Simulation summary

When Co3 Pd1 (space group Pm3̄m) is calculated with AM05 (remark: doubtful: it includes the strain energy of another functional's geometry), the formation enthalpy is 0.10 eV atom⁻¹. When C1 P1 Ru2 Y1 (space group Cmcm) is calculated with PBEsol, the formation enthalpy is -0.74 eV atom⁻¹. We ran PET-OMAD-S (machine-learned potential) on Ag2 Ge1 S4 Sb1 (space group Pmn2₁) and found that its formation enthalpy is -0.16 eV atom⁻¹. We ran RPA@r²SCAN on Ge1 Si3 Ta2 (space group Amm2) and found that its formation enthalpy is -0.30 eV atom⁻¹. When SnO2 (cassiterite, P42/mnm) is measured, the formation enthalpy is -581 kJ/mol, or -2.01 eV/atom (298 K). When SnO2 (space group Pnma) is calculated with PBEsol+D3 (remark: doubtful: it includes the strain energy of another functional's geometry), the formation enthalpy is -1.71 eV atom⁻¹. When Be2 Mg5 S8 Zn1 (space group C2) is calculated with SOGGA11, the formation enthalpy is -1.12 eV atom⁻¹. We ran WC on Co1 Fe3 Sn4 (space group Im3̄m) (remark: not the ground state; doubtful: it includes the strain energy of another functional's geometry) and found that its formation enthalpy is 0.18 eV atom⁻¹. When Hf1 In2 Pd4 Zr1 (space group P6̄m2) is calculated with PET-MAD-S 1.6 (machine-learned potential), the formation enthalpy is -0.70 eV atom⁻¹. When Ag2 Ge1 K2 Se4 (space group Fddd) is calculated with PBEsol, the formation enthalpy is -0.60 eV atom⁻¹. When CsRbNbCl4Br2 (space group I-4m2) is calculated with PBEsol, the formation enthalpy is -1.62 eV atom⁻¹. We ran r2SCAN on Hf1 Ir1 Rh1 Sn1 (space group I4̄m2) and found that its formation enthalpy is -0.77 eV atom⁻¹. We ran vdW-DF-C09 on Ca2 Mo1 N3 (space group P1̄) (remark: doubtful: it includes the strain energy of another functional's geometry) and found that its formation enthalpy is -1.33 eV atom⁻¹. When Al1 C2 S1 Ti4 (space group P6̄m2) is calculated with r2SCAN, the formation enthalpy is -1.14 eV atom⁻¹. When Al1 Au1 Ga2 Y3 Zn2 (space group Amm2) is calculated with PBEsol, the formation enthalpy is -0.63 eV atom⁻¹. We ran PET-OMat-S (machine-learned potential) on Ni3 V2 (space group Cmcm) and found that its formation enthalpy is -0.18 eV atom⁻¹. When ScInAlN3 (space group C2/c) is calculated with LDA (remark: doubtful: it includes the strain energy of another functional's geometry), the formation enthalpy is -1.39 eV atom⁻¹.